formula & space group & case & functional & remark & result \\
\hline
HfPd5 & Cmmm & - & LDA & - & formation energy per atom -0.66 eV per atom \\
Rb2K3LiO2Te & Pmm2 & - & HSE06 & - & calculated band gap 2.09 eV \\
HP1-silicon(IV) sulfide & - & +2.4% uniaxial strain along [010] & r²SCAN+D3(BJ) & - & frequency of the lowest Γ-point optical mode (negative values denote imaginary frequencies) 83.41 cm⁻¹ \\
CdZnSi2Sb4 & I-4 & - & r2SCAN & - & formation energy per atom 0.00 eV per atom \\
CdSnGe2P4 & I-4 & - & PET-OMat-S (machine-learned potential) & - & formation energy per atom 0.05 eV per atom \\
monoclinic zinc tungsten oxide & - & -1% uniaxial strain along [010] & HSE06 & - & frequency of the lowest Γ-point optical mode (negative values denote imaginary frequencies) 86.19 cm⁻¹ \\
Hf2Pd3PtAu2 & C222 & - & r²SCAN+SOC & doubtful: it includes the strain energy of another functional's geometry & formation energy per atom -0.82 eV per atom \\
AgCoB & P4/nmm & - & r2SCAN & - & formation energy per atom 0.14 eV per atom \\
Ba2Y2O5 & C2/m & - & PBEsol & without LO-TO splitting & highest phonon wavenumber at q = 0 (without LO–TO splitting) 504 cm⁻¹ \\
germanium(II) oxide & Pmn21 & - & LDA & without LO-TO splitting & highest phonon wavenumber at q = 0 (without LO–TO splitting) 614 cm⁻¹ \\
NaHClBr & Cm & - & HSE06 & - & calculated band gap 5.69 eV \\
WNbCSn & P-3m1 & - & r2SCAN & - & crystal density 11.05 g/cm^3; mean NN distance 2.352 Å; unit cell dimension a 3.225 Å; unit-cell parameter c 13.59 Å; mean W-site bond distance (CN = 3) 2.147 Å \\